Simulation summary

Formula & Symmetry & Case & Functional & Remark & Result \\
\hline
2H-molybdenum disulphide & P63/mmc, #194 & N_S-N_S pair, 2H polytype, at the measured lattice, charge 0, atom: S with 3 Mo at 2.40 Å, 5.3 Å from the defect & PBEsol ΔSCF on r²SCAN geometries & such values missed their lab check, which had only other elements & core-level S 2p binding-energy shift (relative to the perfect crystal) 0.00 eV \\
diamond cubic Si & Fd-3m & S on Si's site next to interstitial Cl, charge +1, atom: S with 6 Si at 2.30 to 2.96 Å and 1 Cl at 2.63 Å, part of the defect & PBEsol ΔSCF on r²SCAN geometries & such values missed their lab check, which had only other elements; one k-point can split like atoms by about 0.3 eV; less sure, as charge may have moved towards the hole & core-level S 2p binding-energy shift (relative to S on Si's site at charge 0) 0.08 eV \\
tungstenite (tungsten disulfide) & P63/mmc, #194 & C_S-V_W pair, 2H polytype, at the measured lattice, charge 0, atom: S with 1 C at 1.80 Å and 2 W at 2.44 to 2.49 Å, 1.6 Å from the defect & r²SCAN ΔSCF & such values missed their lab check, which had only other elements & core-level S 2p binding-energy shift (relative to the perfect crystal) 1.05 eV; initial-state part of the S 2p shift (relative to the perfect crystal) 0.99 eV; final-state (screening) part of the S 2p shift (relative to the perfect crystal) 0.06 eV \\